Calculated properties

* α-AlF3(11-20), top Al atom (originally bonded to 5 F) carrying 2 NH3, 1.39 nm² cell: r2SCAN+rVV10 (remark: a state may be metastable) Bader charge of the Al atom 2.62 e, total ligand charge from Bader analysis 0.08 e, distance the Al atom is displaced outwards 0.18 Å, shortest bond distance from the Al atom to the surface 1.79 Å, remaining back-bond count of the Al atom to the surface 4
* Zn4SeS3 [P-43m], interstitial Al, an ordered alloy: r2SCAN (remark: the guest may have taken a host atom's site) Bader charge of the Al atom in charge state +1 2.26 e
* Al_N in an amorphous-ZrO2 stack between TiN(001) electrodes carrying 5.2×10¹⁴ additional O per cm², 1.8 Å from the electrode's outer plane at interface 1, at a site bonded to 5 Ti, 8.6×10¹³ per cm²: PBEsol (remark: one site in one model; the defect moves or rebonds away from this site; includes another atom's leaving its site) Bader charge of the Al atom 2.53 e
* ordered Mg0.5Zn0.5Se [P-4m2, #115], substitutional Al on the Zn site, ordered alloy: r2SCAN+rVV10 Bader charge of the Al atom in charge state +1 2.26 e